vacancy-compensated antipolar Pbca-HfO2 (12.5 cation% La, 6.25 cation% Ti, 3.12% of O sites vacant), zero pressure, one Hf26La4Ti2O62 SQS by PBEsol (remark: not checked against measurements) → shortest lattice parameter of the pseudocubic cell 5.066 angstrom, intermediate axis length of the pseudocubic unit cell 5.139 angstrom, maximum pseudocubic lattice parameter 5.235 angstrom
tetragonal polymorph of HfO2 (P42/nmc) with 3.12% of its cation sites taken by Si and 3.12% by Ti, zero pressure, one Hf30SiTiO64 SQS by r2SCAN+rVV10 (remark: not checked against measurements; the tetragonal cell is distorted, and is tetragonal only on average) → shortest lattice parameter of the pseudocubic cell 5.040 angstrom, intermediate axis length of the pseudocubic unit cell 5.041 angstrom, maximum pseudocubic lattice parameter 5.184 angstrom
oxygen-deficient m-Hf0.5Zr0.5O2, S.G. P21/c, 6.25% of the oxygen sublattice vacant without charge compensation, zero pressure, one Hf16Zr16O60 SQS by r2SCAN+rVV10 (remark: not checked against measurements) → shortest lattice parameter of the pseudocubic cell 5.089 angstrom, intermediate axis length of the pseudocubic unit cell 5.218 angstrom, maximum pseudocubic lattice parameter 5.221 angstrom
tetragonal (P42/nmc) ZrO2:Ca with Ca at a cation-site fraction of 3.12% and compensating V_O at an O-site fraction of 1.56%, in-plane lattice fixed to the polar phase's (111) plane at +1% biaxial strain, most stable orientation of this phase, one Zr31CaO63 special quasirandom structure by PBEsol (remark: not checked against measurements) → shortest lattice parameter of the pseudocubic cell 5.099 angstrom, intermediate axis length of the pseudocubic unit cell 5.100 angstrom, maximum pseudocubic lattice parameter 5.200 angstrom
tetragonal polymorph of ZrO2 (P42/nmc) with 3.12% of its cation sites taken by Zn and 3.12% by W, zero pressure, one Zr30ZnWO64 SQS by r2SCAN+rVV10 (remark: not checked against measurements) → shortest lattice parameter of the pseudocubic cell 5.079 angstrom, intermediate axis length of the pseudocubic unit cell 5.081 angstrom, maximum pseudocubic lattice parameter 5.225 angstrom
tetragonal (P42/nmc) HfO2:Ba with Ba at a cation-site fraction of 6.25% and compensating V_O at an O-site fraction of 3.12%, in-plane lattice fixed to the polar phase's (001) plane at +2% biaxial strain, most stable orientation of this phase, one Hf30Ba2O62 special quasirandom structure by r2SCAN+rVV10 (remark: not checked against measurements; the tetragonal cell is distorted, and is tetragonal only on average) → shortest lattice parameter of the pseudocubic cell 5.050 angstrom, intermediate axis length of the pseudocubic unit cell 5.114 angstrom, maximum pseudocubic lattice parameter 5.384 angstrom
monoclinic (P21/c) ZrO2 with Ti on 25% of the cation sites, stress-free, one quasi-random Zr24Ti8O64 cell by r2SCAN+rVV10 (remark: not checked against measurements) → shortest lattice parameter of the pseudocubic cell 5.053 angstrom, intermediate axis length of the pseudocubic unit cell 5.138 angstrom, maximum pseudocubic lattice parameter 5.265 angstrom
aluminum and tantalum co-doped HfO2, monoclinic P21/c polymorph, 6.25% and 6.25% of cation sites respectively, in-plane lattice fixed to the polar phase's (001) plane at -2% biaxial strain, most stable orientation of this phase, one Hf28Al2Ta2O64 special quasirandom structure by PBEsol (remark: not checked against measurements) → shortest lattice parameter of the pseudocubic cell 4.881 angstrom, intermediate axis length of the pseudocubic unit cell 5.125 angstrom, maximum pseudocubic lattice parameter 5.318 angstrom
antipolar orthorhombic (Pbca) ZrO2 doped with 18.8 cat.% Bi, charge-compensated by oxygen vacancies on 4.69% of the O sites, zero pressure, one Zr26Bi6O61 SQS by r2SCAN+rVV10 (remark: not checked against measurements) → shortest lattice parameter of the pseudocubic cell 5.077 angstrom, intermediate axis length of the pseudocubic unit cell 5.176 angstrom, maximum pseudocubic lattice parameter 5.340 angstrom
tetragonal (P42/nmc) HfO2:Y with Y at a cation-site fraction of 6.25% and compensating V_O at an O-site fraction of 1.56%, in-plane lattice fixed to the polar phase's (001) plane at +1% biaxial strain, most stable orientation of this phase, one Hf30Y2O63 special quasirandom structure by r2SCAN+rVV10 (remark: not checked against measurements; the tetragonal cell is distorted, and is tetragonal only on average) → shortest lattice parameter of the pseudocubic cell 5.085 angstrom, intermediate axis length of the pseudocubic unit cell 5.092 angstrom, maximum pseudocubic lattice parameter 5.297 angstrom
tetragonal polymorph of Hf0.5Zr0.5O2 (P42/nmc) with 12.5% of its cation sites taken by Gd and 12.5% by Nb, zero pressure, one Hf12Zr12Gd4Nb4O64 SQS by r2SCAN+rVV10 (remark: not checked against measurements) → shortest lattice parameter of the pseudocubic cell 5.109 angstrom, intermediate axis length of the pseudocubic unit cell 5.121 angstrom, maximum pseudocubic lattice parameter 5.200 angstrom
P42/nmc tetragonal Hf0.5Zr0.5O2:N (6.25% of anion sites) with charge-compensating V_O (3.12% of O sites), zero pressure, one Hf16Zr16O58N4 SQS by r2SCAN (remark: not checked against measurements) → shortest lattice parameter of the pseudocubic cell 5.092 angstrom, intermediate axis length of the pseudocubic unit cell 5.093 angstrom, maximum pseudocubic lattice parameter 5.164 angstrom